formula; system; theory; remark; result
reaction Ir(hfac)(CO)2* → Ir(CF3C(O)CC(CF3)O)(CO)2* + H* on Ir(111); hfac: hexafluoroacetylacetonate; r²SCAN+rVV10//rev-vdW-DF2; the same calculation in rev-vdW-DF2 missed its lab check; "activation barrier from the adsorbed reactant 1.05 eV; energy of the transition state relative to the gas-phase reactant -2.57 eV"
reaction CH* → C* + H* on Si-terminated tetragonal MoSi2(112); -; r²SCAN+rVV10//rev-vdW-DF2; "the same calculation in rev-vdW-DF2 missed its lab check; the surface itself rearranges"; activation barrier from the adsorbed reactant 1.99 eV
decomposition of surface-bound CH3CH2I to surface-bound CH2CH2I and H on Ru(0001) with 5.9 coadsorbed CH3 per nm²; A = 1.02 nm²; r²SCAN+rVV10//rev-vdW-DF2; "the same calculation in rev-vdW-DF2 missed its lab check on clean surfaces' barriers; the saddle is mainly another motion than the bond's breaking; further bonds break past the saddle; the top lies below the separated reactants or products"; activation barrier from the adsorbed reactant 0.04 eV
Mo(111): SiH2OC(CH3)(CHC(CH3)(O))* -> SiHOC(CH3)(CHC(CH3)(O))* + H*; -; optB88-vdW//rev-vdW-DF2; the same calculation in rev-vdW-DF2 missed its lab check; activation barrier from the adsorbed reactant 0.24 eV
reaction Ti(N(CH3)2)2Cp(NH)* → Ti(HN(CH3)2)(N(CH3)2)CpN* on N/Ti-terminated TiN(100); -; optB88-vdW//rev-vdW-DF2; "the same calculation in rev-vdW-DF2 missed its lab check; a much lower path may exist"; activation barrier from the adsorbed reactant 2.11 eV
elementary step SiH2CH3* + * → CH3* + SiH2* on Si-terminated TaSi2(10-12); -; rev-vdW-DF2; this method missed its lab check; activation barrier from the adsorbed reactant 1.06 eV
the reaction cyclo[CH(SiCl2)CHCHCHCH]* → cyclo[CH(SiCl)CHCHCHCH]* + Cl* on Si-terminated NiSi2(111); -; optB88-vdW//rev-vdW-DF2; the same calculation in rev-vdW-DF2 missed its lab check; activation barrier from the adsorbed reactant 0.96 eV
bond scission of adsorbed CH3CH(CH3)NC(CH3)NC(CH2)CH3 that gives CH3CH(CH2)NC(CH3)NC(CH2)CH3* and H* on copper (111); -; rev-vdW-DF2; this method missed its lab check; activation barrier from the adsorbed reactant 1.34 eV
reaction Rh(acac)* → Rh(CH3C(O)CHC(CH2)O)* + H* on Rh(211); acac: acetylacetonate; optB88-vdW//rev-vdW-DF2; the same calculation in rev-vdW-DF2 missed its lab check; activation barrier from the adsorbed reactant 0.51 eV
the reaction Ru(Me-amd)(CO)* → Ru(CO)* + Me-amd* on Al-terminated RuAl(100); Me-amd: N,N'-dimethylacetamidinate; RPBE//rev-vdW-DF2; -; activation barrier from the adsorbed reactant 0.55 eV
loss of one H atom from adsorbed CoH(PF3)3 to the Co/Si-terminated CoSi(100) surface, leaving Co(PF3)3* and H*; -; RPBE//rev-vdW-DF2; -; activation barrier from the adsorbed reactant 0.31 eV
the reaction C2H5* → C2H4* + H* on Mo/N-terminated β-Mo2N(001); -; RPBE//rev-vdW-DF2; -; activation barrier from the adsorbed reactant 0.57 eV